Computed values

r²SCAN+rVV10 with HSE06 band edges run on Ag2GeTe2S (space group Cmc21), N on Te's site, in the growth that favours it most finished: ΔH_f (E_F = E_VBM + E_g/2) = 3.10 eV
hybrid DFT (HSE06) run on Sc₂S₃O₁₂ (space group R3̄c, no. 167), (101̄4) slab, ScO₂ termination above O, from the bulk band edges finished: conduction band minimum below the vacuum level = 1.94 eV